First-principles data

compound  space group  functional  result
AgCuIn2Sn2S8  Imm2  DFT-r2SCAN  bulk over shear modulus 2.61; longitudinal sound speed 4.77 km/s; transverse sound speed 2.40 km/s; mean sound speed 2.69 km/s; Debye temperature 287 K; minimum lattice thermal conductivity 0.68 W/(m K)
Zn2AuGaTe4  I-42m  r²SCAN+rVV10  formation energy -0.37 eV/atom